Computed values

1. Ga9Ni7 (space group P-3m1): DFT-r2SCAN mass density 8.30 g/cm^3, formation energy with respect to competing phases 24 meV/atom, E_coh 4.03 eV/atom, total DOS at the Fermi energy 0.33 per eV per atom